First-principles data

Within DFT-HSE06, Rb2SiTe3 (space group C2/m) is found to have a theoretical direct band gap of 1.70 eV, a theoretical band gap in the presence of spin-orbit coupling of 1.54 eV and a theoretical smallest same-k valence-to-conduction gap with SOC of 1.64 eV. Within r2SCAN+rVV10, C5H11CuN3O3 (space group P-1) is found to have a conduction-band density-of-states effective mass of 20 m_e, an electron effective density of states (Nc) at 300 K of 2.2e+21 cm^-3, a ΔE to next CB (same spin) of 1.64 eV, an effective hole mass for density of states calculations of 21 m_e, a 300 K effective density of valence-band states NV of 2.4e+21 cm^-3 and a separation of the two highest valence bands in the VBM spin channel of 0.26 eV. HgTeI (space group C2/m) was studied in r2SCAN+rVV10, where its formation energy from the elements equals -0.23 eV atom⁻¹. Within DFT-r2SCAN, Sr2CaRhO6 (space group Fm-3m) is found to have a maximum spin moment within an atomic sphere of 1.27 μB. Within r2SCAN+rVV10, Y3CTe2 (space group C2/c) is found to have a mean energy of the filled tellurium 5p states measured from the Fermi level of -4.10 eV. Sr8ON4 (space group F-43m) was studied in r2SCAN+rVV10, where its energy separation between the two highest valence bands equals 1.04 eV. Hf2SbSe2 (space group R-3m) was studied in r2SCAN+rVV10, where its reflectivity at 450 nm equals 38 %, its reflectivity at 550 nm equals 34 %, its reflectivity at 633 nm equals 32 % and its reflectivity at 650 nm equals 32 %. C10H5F4MnO2 (space group P-1) was studied in r2SCAN+rVV10, where its energy above hull (E_hull) equals 502 meV per atom, its cohesion energy equals 5.10 eV atom⁻¹ and its D_calc equals 2.05 g/cm³. Within DFT-r2SCAN, SrMg8Rh4 (space group I4/mmm) is found to have an average Bader charge of Sr of 1.24 e, an average Bader charge of Mg of 1.36 e and an average Bader charge of Rh of -3.04 e. Within r2SCAN+rVV10, Ga2BiSb (space group I-42d) is found to have an absorptive part of the interband relative permittivity at 3 eV of 16 and an absorptive part of the interband relative permittivity at 5 eV of 10. HfTeSe (space group C2/m) was studied in r2SCAN+rVV10, where its elastic stiffness C44 equals 32.2 GPa, its elastic stiffness C55 equals 18.9 GPa, its elastic stiffness C66 equals 19.0 GPa, its elastic stiffness C15 equals -1.4 GPa, its elastic stiffness C25 equals -6.7 GPa and its elastic stiffness C35 equals -23.1 GPa. Within DFT-r2SCAN, Ca2Zn4GaAl3 (space group P-4m2) is found to have a ratio of absorption cross-section to particle volume for a small sphere suspended in water at wavelengths of 400 to 700 nm of 13 μm²/μm³ and a ratio of absorption cross-section to particle volume for a small sphere suspended in water at wavelengths of 700 to 1350 nm of 7.4 μm²/μm³. Within r2SCAN+U, AgCu2F6 (space group C2/m) is found to have a magnetic moment per atom of 0.00 Bohr magnetons per atom. YPd5Ge (space group P4/mmm) was studied in DFT-r2SCAN, where its absorptive part of the interband relative permittivity at 0.5 eV equals 1.5, its absorptive part of the interband relative permittivity at 0.75 eV equals 8.1, its absorptive part of the interband relative permittivity at 1 eV equals 16, its absorptive part of the interband relative permittivity at 1.25 eV equals 28, its absorptive part of the interband relative permittivity at 1.5 eV equals 28 and its absorptive part of the interband relative permittivity at 2 eV equals 27. Within DFT-r2SCAN, Er6Co2Ga (space group Immm) is found to have a ⟨V_Bader⟩(Er) of 21.3 Å3, a ⟨V_Bader⟩(Co) of 23.3 Å3 and a ⟨V_Bader⟩(Ga) of 35.2 Å3. Ba2RhAu (space group Amm2) was studied in DFT-r2SCAN, where its V/N equals 30.9 Å3/atom.